First-principles data

According to SOGGA, copper(I) chromite in Cmcm, #63 has a net moment of 0.00 μB per atom. At the DFT (r2SCAN) level, double perovskite Ba2HoSbO6 ((001) in-plane biaxial strain of -3%) (remark: not the ground state) shows a net moment of 0.40 μB per atom. At the hybrid DFT (HSE06) level, Gd2BiO2 in I4/mmm (-2% biaxial strain in the (001) plane) shows a net moment of 2.80 μB per atom. At the MS2 level, Zr2VAl3 in R-3m, #166 (uniaxial ε_[0001] = +2.4%, ε⊥ = 0) shows a net moment of 0.26 μB per atom. At the optB88-vdW level, Ba2CuNiO4 in C2/m, #12 ((001) in-plane biaxial strain of -3%) shows a net moment of 0.12 μB per atom. At the DFT-PBEsol level, Rh2Fe3 in I4/mmm, #139 shows a net moment of 2.14 μB per atom. When Fe0.6Rh0.4 (alloy) is measured, the saturation moment per atom is 2.26 μB (0 K). At the hybrid DFT (HSE06) level, LaPrSc2Pt4Zn2 in C222 shows a net moment of 0.22 μB per atom. According to AM05, Fe2RuZn3 in P4/mmm, #123 (keeping the Fe2RuAl3 lattice) has a net moment of 0.82 μB per atom.